Simulation summary

rhombohedral Al₄GaInN₆ (space group R3, rhombohedral) was studied in DFT (PBE), where its D_calc equals 4.482 g/cm^3, its average distance from each atom to its closest neighbor equals 1.928 angstrom, its unit cell dimension a equals 5.569 angstrom, its c equals 15.58 angstrom, its mean interatomic distance between gallium and its 4 nearest neighbouring atoms equals 1.962 angstrom and its mean interatomic distance between indium and its 4 nearest neighbouring atoms equals 2.136 angstrom. tetragonal Ga₂In₃ (space group I4/mmm, tetragonal) was studied in PET-OMat-S (machine-learned potential), where its GH equals 6.98 GPa, its aggregate Young's modulus Y (VRH) equals 19.68 GPa, its C11 equals 47.23 GPa, its C12 equals 28.55 GPa, its C13 equals 33.52 GPa and its C33 equals 45.99 GPa. When Bi (phase not stated) is measured, the mean surface energy is 0.501 J/m² (509 to 518 K). A (112̄0) slab of α-bismuth (6.9 Å film) was studied in DFT (PBE), where its surface energy per unit area equals 0.4 J/m2. Within r2SCAN+rVV10, the (110) surface of B2 RuAl (space group Pm-3m) (16.8 Å film) (remark: doubtful: it includes the strain energy of another functional's geometry) is found to have a surface energy per unit area of 2.8 J/m2. tetragonal PbSnTe₂ (space group P4/mmm, tetragonal) was studied in DFT (PBEsol), where its cell volume per atom equals 32 Å^3/atom. Within DFT (PBEsol), a neutral Ge-on-Si antisite in hexagonal Ge₃N₈Si₃ (space group P6̄, hexagonal) (28-atom cell) is found to have an average nearest-neighbor outward relaxation at the defect site of 0.077 angstrom and a largest displacement of a host atom of 0.086 angstrom. Within DFT (r2SCAN), tetragonal HfO₈Zr₃ (space group I4̄2m, tetragonal) is found to have an electron effective mass of 0.87 m_0. Within PBE+D3(BJ), a two-dimensional crystal of monoclinic Mo₃SSe₃Te₂ (space group Cm, monoclinic) (2 layers) (remark: doubtful) is found to have an EA of 4.0 eV. A (112̄0) slab of rhombohedral Ge₂SiSn (space group R3m, rhombohedral) (8.2 Å film, hydrogen-capped) was studied in DFT (PBEsol), where its calculated energy gap equals 1.0 eV. Within HSE06@PBE, a two-dimensional crystal of orthorhombic GeSe₂Sn (space group Pmc2₁, orthorhombic) (1 layer) (remark: doubtful) is found to have an ionisation energy of 5.1 eV. Within r2SCAN+rVV10, a Sb atom occupying a Te lattice site (site 1 of 2) in trigonal SSeTe₂W₂ (space group P3m1, trigonal) (1 in 8) is found to have a unit cell dimension a of 3.396 angstrom, a c of 13.36 angstrom, a mean dopant–neighbour distance over the 3 closest atoms of 2.773 angstrom and a volumetric strain based on volume per atom of -0.172 %. rhombohedral Al₄CuPt₃ (space group R3, rhombohedral) was studied in r2SCAN+rVV10+SOC, where its DOS within ~0.4 eV of EF equals 0.211 states/eV per atom. A Ti atom occupying a Sc lattice site (site 1 of 2) in tetragonal InN₄Sc₂Y (space group P4mm, tetragonal) (1 in 8) was studied in RPBE (remark: doubtful), where its net spin magnetic moment per cell equals 0.476 μ_B and its highest spin moment of any atom equals 0.200 μ_B. rhombohedral AgAuCd₂Sb₂ (space group R3m, rhombohedral) was studied in MACE-MPA-0 (machine-learned potential), where its GH equals 9.84 GPa, its aggregate Young's modulus Y (VRH) equals 28.07 GPa, its C11 equals 76.03 GPa, its C12 equals 56.22 GPa, its C13 equals 57.41 GPa and its C33 equals 72.65 GPa. A (100) slab of tetragonal lithium orthoantimonate (space group I4/mmm, tetragonal) (6.2 Å film) was studied in MACE-MPA-0 (machine-learned potential), where its surface energy per unit area equals 0.5 J/m2. monoclinic AlAs₂Ga₃P₂ (space group Cm, monoclinic) was studied in DFT (PBEsol), where its unit cell dimension a equals 13.02 angstrom, its b equals 3.928 angstrom, its c equals 6.802 angstrom, its D_calc equals 4.344 g/cm^3, its average distance from each atom to its closest neighbor equals 2.382 angstrom and its ∠(a, c) of the conventional cell equals 100.0 deg. A sheet of NbSe2 (space group P63/mmc) (3 layers) was studied in PBE+D3(BJ), where its average distance from each atom to its closest neighbor equals 2.592 angstrom, its height difference Δz between the highest and lowest atoms equals 15.54 angstrom and its average spacing between adjacent layers equals 6.077 angstrom. Experimentally, bulk LiCl (Fm-3m) has a band gap of 9.5 eV (approximate, exciton absorption not clearly separated, optical absorption). Within HSE06@PBE, a (110) slab of rock-salt lithium chloride (10.7 Å film) is found to have a calculated lowest direct band-gap energy E_dir of 6.380 eV. trigonal Mo₂SSe₂Te (space group P3m1, trigonal) was studied in PBE+D3(BJ), where its calculated widest gap in the density of states around EF equals 0.453 eV and its calculated energy separation between the highest filled and lowest empty states equals 0.453 eV. Within WC, the (010) surface of InSn (space group C2/m) (6.8 Å film) is found to have a DOS within ~0.2 eV of EF of 0.471 states/eV per atom. Within PBEsol+D3, a two-dimensional crystal of monoclinic In₂SSe (space group P2₁/m, monoclinic) (2 layers) is found to have an ionisation energy of 5.7 eV. Within PW91, TiWSi4 (space group F222) (remark: doubtful: it includes the strain energy of another functional's geometry) is found to have an E_form of -0.4 eV/atom. Within DFT (PBE), a neutral missing Al atom in a sheet of aluminum nitride (32-atom cell) is found to have a height difference Δz between the highest and lowest atoms of 0.000 angstrom, an average nearest-neighbor outward relaxation at the defect site of 0.104 angstrom and a largest displacement of a host atom of 0.104 angstrom. Within DFT (PBE), the (11-20) surface of GaAl3PAs3 (space group R3m) (4.0 Å film) is found to have an EA of 3.7 eV.